{"compound": "Sr4Ru2CoNiSi4", "space_group": "P1", "method": "MACE-MPA-0 (machine-learned potential)", "isotropic aggregate VS [km s⁻¹]": 2.290, "elastic Debye temperature θD [K]": 262.2}